Calculated properties

r2SCAN+rVV10 predicts that Zr adatom on free-standing 1L 1H-WS$_{2}$ with one top-face S atom exchanged for O (at the saddle point for penetration through the sheet) has a nearest-neighbour Zr–W distance of 2.55 angstrom and a sheet deformation energy of 8.89 eV.